Simulation summary

* MgSO4 (Pnma): NEVPT2 Ni²⁺ ³T_2 absorption band energy 0.75 eV, E(³T_1(F)) of Ni²⁺ 1.37 eV, Ni²⁺ ³A_2 → ³T_1(P) transition energy 3.07 eV
* Mg2ZnTe3O12 (#12): NEVPT2 Ni²⁺ ³T_2 absorption band energy 0.65 eV, E(³T_1(F)) of Ni²⁺ 1.14 eV, Ni²⁺ ³A_2 → ³T_1(P) transition energy 2.88 eV
* MgSiO3 (magnesium metasilicate) (#2), ion: Ni2+, site: Mg: NEVPT2 Ni²⁺ ³T_2 absorption band energy 0.97 eV, E(³T_1(F)) of Ni²⁺ 1.64 eV, Ni²⁺ ³A_2 → ³T_1(P) transition energy 3.27 eV
* LN-type zinc metatitanate: NEVPT2 Ni²⁺ ³T_2 absorption band energy 1.09 eV, E(³T_1(F)) of Ni²⁺ 1.84 eV, Ni²⁺ ³A_2 → ³T_1(P) transition energy 3.42 eV
* La2ZnPdO6 (P21/c): NEVPT2 Ni²⁺ ³T_2 absorption band energy 1.24 eV, E(³T_1(F)) of Ni²⁺ 2.08 eV, Ni²⁺ ³A_2 → ³T_1(P) transition energy 3.63 eV
* brannerite-type magnesium metavanadate: NEVPT2 Ni²⁺ ³T_2 absorption band energy 0.94 eV, E(³T_1(F)) of Ni²⁺ 1.63 eV, Ni²⁺ ³A_2 → ³T_1(P) transition energy 3.28 eV
* Zn6Ti13O32 (#10): NEVPT2 Ni²⁺ ³T_2 absorption band energy 0.80 eV, E(³T_1(F)) of Ni²⁺ 1.37 eV, Ni²⁺ ³A_2 → ³T_1(P) transition energy 3.06 eV
* MgS2O7 (magnesium pyrosulfate) (#2): NEVPT2 Ni²⁺ ³T_2 absorption band energy 0.87 eV, E(³T_1(F)) of Ni²⁺ 1.50 eV, Ni²⁺ ³A_2 → ³T_1(P) transition energy 3.17 eV
* CdGeO3 ilmenite (R-3): NEVPT2 Ni²⁺ ³T_2 absorption band energy 0.64 eV, E(³T_1(F)) of Ni²⁺ 1.11 eV, Ni²⁺ ³A_2 → ³T_1(P) transition energy 2.84 eV
* MgPdTeO6 (#30): NEVPT2 Ni²⁺ ³T_2 absorption band energy 1.16 eV, E(³T_1(F)) of Ni²⁺ 1.96 eV, Ni²⁺ ³A_2 → ³T_1(P) transition energy 3.54 eV
* ZnTa2O6 (zinc tantalate) (#60): NEVPT2 Ni²⁺ ³T_2 absorption band energy 0.88 eV, E(³T_1(F)) of Ni²⁺ 1.51 eV, Ni²⁺ ³A_2 → ³T_1(P) transition energy 3.16 eV
* Ba5SrMg2Si4O16 (#12): NEVPT2 Ni²⁺ ³T_2 absorption band energy 0.85 eV, E(³T_1(F)) of Ni²⁺ 1.47 eV, Ni²⁺ ³A_2 → ³T_1(P) transition energy 3.13 eV
* MgTiTeO6 (#163): NEVPT2 Ni²⁺ ³T_2 absorption band energy 0.72 eV, E(³T_1(F)) of Ni²⁺ 1.24 eV, Ni²⁺ ³A_2 → ³T_1(P) transition energy 2.96 eV
* MgMo2O7 (P21/c): NEVPT2 Ni²⁺ ³T_2 absorption band energy 1 eV, E(³T_1(F)) of Ni²⁺ 1.71 eV, Ni²⁺ ³A_2 → ³T_1(P) transition energy 3.33 eV
* MgCrO4 (magnesium chromate) (#12): NEVPT2 Ni²⁺ ³T_2 absorption band energy 1.07 eV, E(³T_1(F)) of Ni²⁺ 1.81 eV, Ni²⁺ ³A_2 → ³T_1(P) transition energy 3.42 eV
* Mg3Ga2Te4O18 (#150): NEVPT2 Ni²⁺ ³T_2 absorption band energy 0.82 eV, E(³T_1(F)) of Ni²⁺ 1.41 eV, Ni²⁺ ³A_2 → ³T_1(P) transition energy 3.08 eV